Within HSE06 on r2SCAN geometries, an H atom (of a hydroxyl; nearest O at 0.966 and 2.19 Å; its O has Ga at 1.99 Å (which has 5 O), Ga at 2.01 Å (5 O)) at interstitial H (charge -1; as a hydroxyl; nearest metals Ga at 2.5 Å, Ga at 2.5 Å, Ga at 2.6 Å, Ga at 3.0 Å and Ga at 3.1 Å) in amorphous Ga-Zn-O with Ga:Zn = 2:1 (remark: such values missed their lab check, which had only other elements; a learned potential made the glass; metals trap two of the electrons; includes a lasting rearrangement of the glass) is found to have a quadrupole coupling C_Q of ²H of 0.297 MHz and a field-gradient asymmetry η of 0.01. Within r²SCAN, an H atom (of a hydroxyl; nearest O at 0.989 and 1.83 Å; its O has In at 2.20 Å (which has 6 O), In at 2.20 Å (7 O), In at 2.48 Å (6 O)) at interstitial H (charge +1; as a hydroxyl; nearest metals In at 2.5 Å, In at 2.6 Å, Ga at 2.6 Å, In at 3.0 Å and In at 3.3 Å) in amorphous In-Ga-O with In:Ga = 2:1 (remark: such values missed their lab check, which had only other elements; a learned potential made the glass) is found to have a quadrupole coupling C_Q of ²H of 0.227 MHz and a field-gradient asymmetry η of 0.03. Within HSE06 on r2SCAN geometries, an H atom (of a hydroxyl; nearest O at 1.031 and 1.48 Å; its O has Zn at 1.92 Å (which has 4 O), Zn at 2.02 Å (4 O), In at 2.34 Å (6 O)) at interstitial H (charge +1; as a hydroxyl; nearest metals Zn at 2.3 Å, Zn at 2.4 Å, Zn at 2.5 Å, In at 2.6 Å and Zn at 2.7 Å) in amorphous In-Zn-O with In:Zn = 1:2 (remark: such values missed their lab check, which had only other elements; a learned potential made the glass; includes a lasting rearrangement of the glass) is found to have a quadrupole coupling C_Q of ²H of 0.128 MHz and a field-gradient asymmetry η of 0.03.